Ag5CaMg7 (Imm2, orthorhombic) by DFT-r2SCAN => hyperbolic bandwidth 0.00 eV, interband ε_2 averaged over 800–2500 nm 46
Ca2Pd4Sn3 (Cmce) by DFT-r2SCAN => hyperbolic bandwidth 0.00 eV, interband ε_2 averaged over 800–2500 nm 43
AlPtZr (Pnma, orthorhombic) by DFT-r2SCAN => hyperbolic bandwidth 0.00 eV, interband ε_2 averaged over 800–2500 nm 38
AlCuLa (P-62m, hexagonal) by DFT-r2SCAN => hyperbolic bandwidth 0.00 eV, interband ε_2 averaged over 800–2500 nm 44
ZnIn3 (P4/mmm) by DFT-r2SCAN => hyperbolic bandwidth 0.00 eV, interband ε_2 averaged over 800–2500 nm 67
Rh3Tl2S2 (R-3m) by DFT-r2SCAN => hyperbolic bandwidth 0.00 eV, interband ε_2 averaged over 800–2500 nm 26
Ti4CSb2N (P-3m1) by DFT-r2SCAN => hyperbolic bandwidth 0.00 eV, interband ε_2 averaged over 800–2500 nm 36
BiS3Sc6Se2 (C2/m, monoclinic) by DFT-r2SCAN => hyperbolic bandwidth 0.51 eV, interband ε_2 averaged over 800–2500 nm 20
V5W7 (C2/m, monoclinic) by DFT-r2SCAN => hyperbolic bandwidth 0.00 eV, interband ε_2 averaged over 800–2500 nm 35
Pd5SnY6 (Cmmm, orthorhombic) by DFT-r2SCAN => hyperbolic bandwidth 0.00 eV, interband ε_2 averaged over 800–2500 nm 31
Al5Zn4 (I4/mmm, tetragonal) by DFT-r2SCAN => hyperbolic bandwidth 0.00 eV, interband ε_2 averaged over 800–2500 nm 25
SrPd12Si6 (R-3m) by DFT-r2SCAN => hyperbolic bandwidth 0.00 eV, interband ε_2 averaged over 800–2500 nm 35
AsC2Nb4S (P-6m2, hexagonal) by DFT-r2SCAN => hyperbolic bandwidth 0.00 eV, interband ε_2 averaged over 800–2500 nm 46
Hf4C2SbS (P-6m2) by DFT-r2SCAN => hyperbolic bandwidth 0.00 eV, interband ε_2 averaged over 800–2500 nm 34
Rh3Zn5 (Cmmm, orthorhombic) by DFT-r2SCAN => hyperbolic bandwidth 0.00 eV, interband ε_2 averaged over 800–2500 nm 36
CoGe2Zr6 (P-62m, hexagonal) by DFT-r2SCAN => hyperbolic bandwidth 0.00 eV, interband ε_2 averaged over 800–2500 nm 39
Ge2Rh3Y (P6/mmm, hexagonal) by DFT-r2SCAN => hyperbolic bandwidth 0.00 eV, interband ε_2 averaged over 800–2500 nm 29
Ga2MoTi5 (P-4m2, tetragonal) by DFT-r2SCAN => hyperbolic bandwidth 0.00 eV, interband ε_2 averaged over 800–2500 nm 47
Ca2Pd3Ga4 (Fmmm) by DFT-r2SCAN => hyperbolic bandwidth 0.00 eV, interband ε_2 averaged over 800–2500 nm 50
CuGa2Mg3Y3 (P-62m, hexagonal) by DFT-r2SCAN => hyperbolic bandwidth 0.00 eV, interband ε_2 averaged over 800–2500 nm 34
AuMg3Pd2Sc3 (P-62m, hexagonal) by DFT-r2SCAN => hyperbolic bandwidth 0.00 eV, interband ε_2 averaged over 800–2500 nm 43
Au8BiSn2 (C2/m, monoclinic) by DFT-r2SCAN => hyperbolic bandwidth 0.00 eV, interband ε_2 averaged over 800–2500 nm 63
MgAg4 (I4/m) by DFT-r2SCAN => hyperbolic bandwidth 0.00 eV, interband ε_2 averaged over 800–2500 nm 14
BaPtZn2 (R-3m, rhombohedral) by DFT-r2SCAN => hyperbolic bandwidth 0.00 eV, interband ε_2 averaged over 800–2500 nm 26
Mg2Pd2Sn2Sr (R-3m, rhombohedral) by DFT-r2SCAN => hyperbolic bandwidth 0.00 eV, interband ε_2 averaged over 800–2500 nm 30
Au4In2SnSb (Fmmm) by DFT-r2SCAN => hyperbolic bandwidth 0.00 eV, interband ε_2 averaged over 800–2500 nm 38
Ca2MgIr4Ga3 (P-4m2) by DFT-r2SCAN => hyperbolic bandwidth 0.00 eV, interband ε_2 averaged over 800–2500 nm 39
LaNi8Y3 (R3m, rhombohedral) by DFT-r2SCAN => hyperbolic bandwidth 0.00 eV, interband ε_2 averaged over 800–2500 nm 54
ScCu3Al2 (P63/mmc) by DFT-r2SCAN => hyperbolic bandwidth 0.10 eV, interband ε_2 averaged over 800–2500 nm 37
Ca5AuZn4 (P4/mmm) by DFT-r2SCAN => hyperbolic bandwidth 0.00 eV, interband ε_2 averaged over 800–2500 nm 13
LaMgPd4Sb2 (R-3m, rhombohedral) by DFT-r2SCAN => hyperbolic bandwidth 0.00 eV, interband ε_2 averaged over 800–2500 nm 28
AgN4Zr6 (Cmcm, orthorhombic) by DFT-r2SCAN => hyperbolic bandwidth 0.00 eV, interband ε_2 averaged over 800–2500 nm 39